Computed values

- dipolar dissociation (DD) channel e⁻ + CH2Br → Br⁻ + [CH2]⁺ + e⁻ (gas phase): ωB97M-V//ωB97X-D3(BJ) (remark: not checked against measurements) thermochemical onset at 0 K 10.40 eV